First-principles data

compound & symmetry & method & result \\
\hline
Ba4Fe4O11 & C2/m & r²SCAN & largest atomic moment 3.64 μB; magnetisation 0.00 T; lead of parallel spins over the best other order -142.1 meV per magnetic atom \\
CuICl & P21/c & r2SCAN+rVV10 & density 4.63 g/cm³; energy above competing phases 26 meV/atom; cohesive energy 2.76 eV/atom \\
RhPo6Cl3 & R-3c & r2SCAN+rVV10 & net moment 0.00 μB/atom \\
BaSi3 & I4/mmm & r²SCAN & density 4.12 g/cm³; energy above competing phases 161 meV/atom; cohesive energy 4.19 eV/atom; states at Fermi level 0.32 per eV per atom \\